Calculated properties

DFT-PBEsol run on monoclinic Ru2Co3Ni2 (Cm), (010) slab, d_slab = 8.9 Å (remark: doubtful) finished: work function φ = 5.0 eV
DFT-PBEsol run on monoclinic Ag2AuGaF6 (C2/m), (010) slab, d_slab = 4.3 Å finished: calculated band gap Eg = 1.7 eV